Computed values

| formula | method | remark | bond strength (BDE, 0 K) [eV] |
|---|---|---|---|
| the gas-phase dissociation Ti(OEt)3 → Ti(OEt)2 + OEt | r2SCAN-D4//ωB97X-D3(BJ) | not checked against measurements; a structure keeps a stray imaginary mode | 4.55 |
| CrCl3 → CrCl2 + Cl (gas phase) | B2GP-PLYP-D3(BJ)//ωB97X-D3(BJ) | not checked against measurements | 2.87 |